crystal & system & functional & remark & result \\
\hline
RhTe (10-10) contact to Rb2S5 (001) & - & r2SCAN+rVV10 with HSE06 band edges & this method failed a lab check: a barrier's change between two metals on one substrate & φ_Bn 1.85 eV; φ_Bp 0.91 eV \\
Y5Sn3/CdZnTe2 (001) contact & - & r2SCAN with HSE06 band edges & this method failed its lab check & φ_Bn 0.53 eV; φ_Bp 0.95 eV \\
LaRu2/Ge (110) contact & - & r2SCAN with HSE06 band edges & this method failed its lab check & φ_Bn 0.78 eV; φ_Bp -0.13 eV \\
PtSi(110)/Si0.5Ge0.5(111) interface with Sb substituted for Ge or Si & incorporated dose: 1.25x10^14 at/cm2 & HSE06 & the Fermi level reaches a band edge; a lone dopant may differ; an idealized interface; the same calculation in r2SCAN failed its lab check & electron Schottky barrier height 0.78 eV; Schottky barrier height for holes 0.14 eV \\